Compound	Space group	Functional	Result
Ca5Ge3O11	P-1, triclinic	Boltzmann equation in r²SCAN	wave-like tunneling fraction of the lattice thermal conductivity at 300 K from the Boltzmann transport equation with r2SCAN 33.27 %; ratio of largest to smallest principal lattice thermal conductivity at 300 K from the phonon Boltzmann equation at the r²SCAN level 1.51; lowest directional κL at 300 K (r2SCAN, phonon BTE) 1.55 W/(m K); mean relative spectral width of the phonon modes at 300 K from Boltzmann transport theory at the r²SCAN level 3.14 %; directionally averaged lattice contribution to the thermal conductivity at 300 K (DFT, r2SCAN) 2.03 W/(m K)
SnCa6O8	Fm-3m, cubic	Boltzmann equation in r²SCAN	wave-like tunneling fraction of the lattice thermal conductivity at 300 K from the Boltzmann transport equation with r2SCAN 4.38 %; ratio of largest to smallest principal lattice thermal conductivity at 300 K from the phonon Boltzmann equation at the r²SCAN level 1.00; lowest directional κL at 300 K (r2SCAN, phonon BTE) 8.66 W/(m K); r2SCAN average phonon linewidth-to-frequency ratio at 300 K 1.7 %; directionally averaged lattice thermal conductivity κL at 300 K from the r2SCAN phonon BTE 8.66 W/(m K)
Sr3AlAs3	Cmce	Boltzmann equation in r²SCAN+rVV10	wave-like tunneling fraction of the lattice thermal conductivity at 300 K from the Boltzmann transport equation with r2SCAN 11.78 %; ratio of largest to smallest principal lattice thermal conductivity at 300 K from the phonon Boltzmann equation at the r²SCAN level 1.26; lowest directional κL at 300 K (r2SCAN, phonon BTE) 1.66 W/(m K); mean relative spectral width of the phonon modes at 300 K from Boltzmann transport theory at the r²SCAN level 1.38 %; isotropically averaged lattice contribution to the thermal conductivity at 300 K (vdW-corrected r2SCAN) 1.81 W/(m K)
AlSr3O4F	I4/mcm, tetragonal	Boltzmann equation in r²SCAN	wave-like tunneling fraction of the lattice thermal conductivity at 300 K from the Boltzmann transport equation with r2SCAN 26.02 %; ratio of largest to smallest principal lattice thermal conductivity at 300 K from the phonon Boltzmann equation at the r²SCAN level 1.12; lowest directional κL at 300 K (r2SCAN, phonon BTE) 1.74 W/(m K); mean relative spectral width of the phonon modes at 300 K from Boltzmann transport theory at the r²SCAN level 5.35 %; directionally averaged lattice contribution to the thermal conductivity at 300 K (DFT, r2SCAN) 1.87 W/(m K)
GaHo3Te2	Immm, orthorhombic	Boltzmann equation in r²SCAN+rVV10	wave-like tunneling fraction of the lattice thermal conductivity at 300 K from the Boltzmann transport equation with r2SCAN 1.43 %; mean relative phonon linewidth at 300 K (dispersion-corrected r2SCAN) 0.7 %
Al2GaN3	Cm, monoclinic	Boltzmann equation in r²SCAN	wave-like tunneling fraction of the lattice thermal conductivity at 300 K from the Boltzmann transport equation with r2SCAN 0.00 %; ratio of largest to smallest principal lattice thermal conductivity at 300 K from the phonon Boltzmann equation at the r²SCAN level 1.48; lowest directional κL at 300 K (r2SCAN, phonon BTE) 105.78 W/(m K); mean relative spectral width of the phonon modes at 300 K from Boltzmann transport theory at the r²SCAN level 0.30 %; directionally averaged lattice contribution to the thermal conductivity at 300 K (DFT, r2SCAN) 129.26 W/(m K)
Rb2SiS3	C2/m, monoclinic	Boltzmann equation in r²SCAN	wave-like tunneling fraction of the lattice thermal conductivity at 300 K from the Boltzmann transport equation with r2SCAN 22.41 %; ratio of largest to smallest principal lattice thermal conductivity at 300 K from the phonon Boltzmann equation at the r²SCAN level 1.38; lowest directional κL at 300 K (r2SCAN, phonon BTE) 0.54 W/(m K); mean relative spectral width of the phonon modes at 300 K from Boltzmann transport theory at the r²SCAN level 6.38 %; directionally averaged lattice contribution to the thermal conductivity at 300 K (DFT, r2SCAN) 0.643 W/(m K)
MgB4	Pnma, orthorhombic	Boltzmann equation in r²SCAN	wave-like tunneling fraction of the lattice thermal conductivity at 300 K from the Boltzmann transport equation with r2SCAN 4.35 %; ratio of the largest to the smallest principal lattice thermal conductivity at 300 K calculated with r2SCAN 1.68; r2SCAN phonon thermal conductivity κph in the direction of poorest heat conduction at 300 K 10.03 W/(m K); r2SCAN average phonon linewidth-to-frequency ratio at 300 K 1.1 %; directionally averaged lattice thermal conductivity κL at 300 K from the r2SCAN phonon BTE 12.98 W/(m K)
Al2C3N6	R-3c, rhombohedral	Boltzmann equation in r²SCAN	wave-like tunneling fraction of the lattice thermal conductivity at 300 K from the Boltzmann transport equation with r2SCAN 4.88 %; ratio of largest to smallest principal lattice thermal conductivity at 300 K from the phonon Boltzmann equation at the r²SCAN level 1.50; lowest directional κL at 300 K (r2SCAN, phonon BTE) 12.31 W/(m K); mean relative spectral width of the phonon modes at 300 K from Boltzmann transport theory at the r²SCAN level 1.14 %; directionally averaged lattice thermal conductivity κL at 300 K from the r2SCAN phonon BTE 14.36 W/(m K); direction-averaged κL (r2SCAN, 300 K, 20 nm grains) 6.5 W/(m K)
zircon-type VScO4	I4_1/amd, tetragonal	Boltzmann equation in r²SCAN	wave-like tunneling fraction of the lattice thermal conductivity at 300 K from the Boltzmann transport equation with r2SCAN 19.40 %; ratio of largest to smallest principal lattice thermal conductivity at 300 K from the phonon Boltzmann equation at the r²SCAN level 1.04; lowest directional κL at 300 K (r2SCAN, phonon BTE) 3.79 W/(m K); mean relative spectral width of the phonon modes at 300 K from Boltzmann transport theory at the r²SCAN level 3.95 %; directionally averaged lattice thermal conductivity κL at 300 K from the r2SCAN phonon BTE 3.90 W/(m K)
GaMg2AsN4	Pmn2_1, orthorhombic	Boltzmann equation in r²SCAN	wave-like tunneling fraction of the lattice thermal conductivity at 300 K from the Boltzmann transport equation with r2SCAN 0.39 %; ratio of largest to smallest principal lattice thermal conductivity at 300 K from the phonon Boltzmann equation at the r²SCAN level 1.45; lowest directional κL at 300 K (r2SCAN, phonon BTE) 45.75 W/(m K); r2SCAN average phonon linewidth-to-frequency ratio at 300 K 0.5 %; directionally averaged lattice contribution to the thermal conductivity at 300 K (DFT, r2SCAN) 59.5 W/(m K)
Ca2SrO3	P-3m1, trigonal	Boltzmann equation in r²SCAN	wave-like tunneling fraction of the lattice thermal conductivity at 300 K from the Boltzmann transport equation with r2SCAN 2.78 %; ratio of largest to smallest principal lattice thermal conductivity at 300 K from the phonon Boltzmann equation at the r²SCAN level 1.15; lowest directional κL at 300 K (r2SCAN, phonon BTE) 8.26 W/(m K); mean relative spectral width of the phonon modes at 300 K from Boltzmann transport theory at the r²SCAN level 2.13 %; directionally averaged lattice contribution to the thermal conductivity at 300 K (DFT, r2SCAN) 9.09 W/(m K)